Calculated properties

When the transition state of the gas-phase reaction HfCp2Cl2 + Si(NH2)4 → Hf(NH2)CpCl2 + Si(NH2)3(cyclo[CHCHCHCHCH]) (singlet path; second reactant: a molecular model of an amino group; surface modeled: silicon nitride) is calculated with ωB97X-D3(BJ) (remark: another of the model's groups binds in the highest saddle, which may lie too low), the d(Si–C) of the forming bond is 2.43 angstrom and the Mayer bond order of the incipient Si···C bond is 0.37.
When the second transition state in the aqueous cleavage of the Si-C bond of Si(OH)3-CH2Si(OH)3 (a cluster model of SiC or SiCO) by F⁻ (3 further explicit waters, etchant at 1 mol/L, associative path; at this point: Si-C breaks and H transfer) is calculated with B3LYP-D4/C-PCM, the Si(central)–C(leaving) bond length is 2.849 angstrom and the unsigned wavenumber of the imaginary mode is 251 cm-1.
When the transition state of the gas-phase reaction RuCp2 + Si(NH2)(OSiH3)3 → Ru(NH2)Cp + Si(OSiH3)3(cyclo[CHCHCHCHCH]) (singlet path, step 1 of 2; second reactant: a molecular model of an amino group on oxide; surface modeled: silicon oxynitride) is calculated with ωB97X-D3(BJ) (remark: another of the model's groups binds in the highest saddle, which may lie too low), the r(Si–C) for the bond made in the reaction is 2.19 angstrom and the MBO(Si–C) for the bond formed during the reaction is 0.54.
When the transition state of the gas-phase ligand exchange Si(CH2CH3)(CH3)3 + Zn(C2H5)2 → Si(CH2CH3)2(CH3)2 + Zn(C2H5)(CH3) (singlet path) is calculated with ωB97X-D3(BJ), the Si-C distance (breaking bond) is 2.33 angstrom, the Mayer bond order (MBO) of the Si–C bond being broken is 0.44, the Zn-C distance (breaking bond) is 2.15 angstrom, the Mayer bond order (MBO) of the Zn–C bond being broken is 0.45, the d(Si–C) of the forming bond is 2.31 angstrom and the Mayer bond order of the incipient Si···C bond is 0.47.
We ran ωB97X-D3(BJ) on the reactant complex of the gas-phase reaction HfCp2Cl2 + SiH(OSiH3)3 → HfHCpCl2 + Si(OSiH3)3(cyclo[CHCHCHCHCH]) (singlet; second reactant: a molecular model of a hydride; surface modeled: silica) and found that its r(Si–C) for the bond made in the reaction is 3.98 angstrom and its MBO(Si–C) for the bond formed during the reaction is 0.00.
We ran B3LYP-D4/C-PCM on the second transition state in the aqueous oxidation of the Si-C bond of Si(OSiH3)(OH)2-CH3 (a cluster model of a low-k organosilicate) by HO2⁻ (3 further explicit waters, etchant at 1 mol/L, multistep oxidation; at this point: C-O forms, Si-C breaks, O-O breaks and H transfer) and found that its Si(central)–C(leaving) bond length is 2.097 angstrom and its unsigned wavenumber of the imaginary mode is 555 cm-1.
When the transition state of the gas-phase insertion Si(CH3)4 + GeH2 → CH3GeH2Si(CH3)2CH3 (singlet path) is calculated with ωB97X-D3(BJ), the Si-C distance (breaking bond) is 2.25 angstrom, the Mayer bond order (MBO) of the Si–C bond being broken is 0.53, the d(Si–Ge) of the forming bond is 2.45 angstrom, the Mayer bond order of the incipient Si···Ge bond is 0.69, the d(Ge–C) of the forming bond is 2.25 angstrom and the Mayer bond order of the incipient Ge···C bond is 0.60.